Within optB88-vdW, As₂GaH₂InRb₂ in P3m1 (3:3 superlattice) (remark: doubtful: it includes the strain energy of another functional's geometry) is found to have a formation energy per atom of -0.46 eV/atom.
CoFeZr₄ in I422 was studied in DFT (r2SCAN), where its density of states N(E) averaged over approximately EF ± 0.4 eV equals 0.941 states/eV per atom.
AsGa₆N₃P₂ in Pm was studied in WC, where its density of states N(E) averaged over approximately EF ± 0.4 eV equals 0.033 states/eV per atom.
Within TM, MnAsTe2 in R-3m (1 + 1 superlattice) is found to have a magnetic moment of 1.10 μB per atom.
Within DFT-PBEsol, Ti3Pd in Pm-3n is found to have an atomic volume of 15.6 Å³/atom.
Ba₂BiN₆Sc in P4/mmm (1:1 superlattice) was studied in PET-MAD-S 1.6 (machine-learned potential), where its G_Hill equals 27.11 GPa, its aggregate Young's modulus Y (VRH) equals 75.22 GPa and its Poisson's ratio νH in the Hill approximation equals 0.387.
BiO₄Y in C2/c was studied in SevenNet-l3i5 (machine-learned potential), where its formation energy per atom equals -1.99 eV/atom.
Within MGGAC, LuNb₂O₈Y in P1̄ (2:2 superlattice) (remark: doubtful) is found to have a me* of 1.68 m_0.
CdHgSeS in R3m (1 + 1 superlattice) was studied in RPA@r2SCAN, where its formation energy per atom equals -0.37 eV/atom.
A sheet of FeCl2 (two layers, parallel, Cl over a deeper Cl) was studied in r2SCAN+rVV10, where its lattice parameter a equals 3.496 Å, its mean nearest-neighbour distance equals 2.451 Å, its thickness d from the bottommost to the topmost atom equals 8.643 Å and its centre-to-centre interlayer spacing equals 5.860 Å.
Within DFT (LDA), Co₂MoNb₂Ti₂W in P4mm (1:1 superlattice) (remark: doubtful: it includes the strain energy of another functional's geometry) is found to have a formation energy per atom of -0.15 eV/atom.
Within DFT (LDA), GaPd₂Zr in P6₃/mmc (remark: doubtful: it includes the strain energy of another functional's geometry) is found to have a formation energy per atom of -0.79 eV/atom.